Calculated properties

We ran r2SCAN+U on NaCaNpBr6 (P-31c) and found that its Np-projected spin moment magnitude from a calculation with spin-orbit coupling is 3.65 μ_B and its net spin moment μS from a spin-orbit calculation is 3.88 μB per formula unit.

We ran r²SCAN on Ga3 La2 Pt4 Ti1 (P-4m2) and found that its Ti-projected spin moment magnitude from a calculation with spin-orbit coupling is 0.61 μ_B and its net spin moment μS from a spin-orbit calculation is 0.00 μB per formula unit.